| Crystal | System | Theory | Remark | E<sub>B</sub>(Ga 2p) − ⟨E<sub>B</sub>(Ga 2p, defect-free film)⟩ [eV] |
|---|---|---|---|---|
| non-crystalline Ga-Zn oxide of metal composition Ga:Zn = 2:1 | Ga atom (with a share of the trapped electrons; neighbours O at 1.88, 1.92 and 2.06 Å; nearest metal Zn at 2.41 Å; 2.23 Å from the defect) at an O vacancy (charge 0; the missing O was bonded to 2 Ga and 2 Zn; nearest metals Zn at 2.1 Å, Ga at 2.2 Å, Ga at 2.2 Å, Zn at 2.3 Å and Ga at 3.5 Å) | HSE06 ΔSCF on r²SCAN geometries | not checked against measurements; a learned potential made the glass | -0.87 |